Calculated properties

Task: estimate the vdW-DF-C09 result for CsLaMoO5 (P4/nmm) (under 3 GPa pressure).
Answer: calculated band gap 2.9 eV

Task: estimate the PBE+U result for Cs2In2Mn2O7 (P-31m).
Answer: lattice constant a 5.624 Å and lattice constant c 7.422 Å

Q: What does DFT-LDA give for Ge9Sn2Si (Cm)?
A: The density of states within about 0.4 eV of the Fermi level is 0.056 states/eV per atom.

Q: What does DFT-LDA give for Al4Te2SeS (P31m)?
A: The hole mass (harmonic mean over directions) is 0.336 m_e.